Calculated properties

| formula | system | method | remark | adsorption energy before reaction (negative if bound) [eV] |
|---|---|---|---|---|
| β-Si3N4(0001) with 6.0 NH2 and 6.0 NH per nm² | etch step (*N)GeF3 + HF(g) → *NH + GeF4(g) (HF breaking the last Ge-N back bond; once the site has reacted with 2 HF; Ge in place of the reacting Si atom; the site also has a dative bond to *NH; the site also has a dative bond to *NH2), 1.50 nm² cell | RPBE//r2SCAN+rVV10 | not checked against measurements; the reference surface relaxed to a lower form | -0.33 |